[r2SCAN+rVV10] Cd2SnSiAs4 [I-4, no. 82]: ρ = 5.41 g/cc, energy relative to competing phases = 2 meV per atom, E_coh per atom = 3.08 eV/atom
[r2SCAN meta-GGA] CaCeP2 [I41/amd]: ρ = 4.09 g/cc, energy relative to competing phases = 15 meV per atom, E_coh per atom = 4.72 eV/atom
[r2SCAN meta-GGA] Be3Sn2P4Se [P222, no. 16]: total magnetic moment per atom = 0.00 μB per atom
[HSE06 hybrid DFT] KBaTiNbO6 [R3m, no. 160]: calculated bandgap = 3.72 eV
[HSE06 hybrid DFT] K2SeS4 [Pnma, no. 62]: calculated bandgap = 2.46 eV
[DD-RSH-CAM with spin-orbit coupling] GaVO4 [Cmcm, no. 63]: calculated excess of the smallest direct bandgap over the fundamental bandgap at the DD-RSH-CAM level = 0.12 eV
[r2SCAN+U] VF2 [Pmn21]: formation energy = -2.97 eV/atom
[r2SCAN meta-GGA] ScZr5Ni3 [Fmmm, no. 69]: ρ = 6.83 g/cc, energy relative to competing phases = 36 meV per atom, E_coh per atom = 5.43 eV/atom, total DOS at the Fermi energy = 1.02 per eV per atom
[HSE06 hybrid DFT] NaYMg2Cd4Te8 [P-3m1, no. 164]: calculated smallest direct band-gap energy E_g,dir = 1.95 eV
[r2SCAN+U] NiV2O6 [C2/c, no. 15], (310) facet: γ_surf = 0.55 J/m^2
[r2SCAN meta-GGA] CaV2O6 [P-3, no. 147]: electronic contribution to the dielectric constant from r2SCAN = 4.29
[r2SCAN+rVV10] SnGeBr8 [F-43m, no. 216]: volume per atom = 35.1 Å3/atom
[r2SCAN meta-GGA] Li2Zr4N5 [P-3m1, no. 164]: formation energy = -1.65 eV/atom
[r2SCAN meta-GGA] Ni4O5 [I4/m]: total magnetic moment per atom = 0.00 μB per atom
[vdW-DF-cx] Ag4Sn [R-3m]: total magnetic moment per atom = 0.00 μB per atom
[HSE06 hybrid DFT] Si3P4 [C2/m, no. 12]: calculated smallest direct band-gap energy E_g,dir = 1.43 eV